First-principles data

We ran optB88-vdW//rev-vdW-DF2 on cyclo[CCCH₂CHCCCHCH]_ad → CCH₂CHCCCHCHC_ad on the (100) surface of Ir (remark: the same calculation in rev-vdW-DF2 missed its lab check) and found that its activation energy from the adsorbed reactant is 1.19 eV.
When CH₃I* → CH₃* + I* on Si-terminated ZrSi₂(021) (c < a < b) is calculated with r2SCAN+rVV10//rev-vdW-DF2 (remark: the same calculation in rev-vdW-DF2 missed its lab check), the activation energy from the adsorbed reactant is 0.78 eV and the apparent activation energy relative to the gas-phase reactant is 0.03 eV.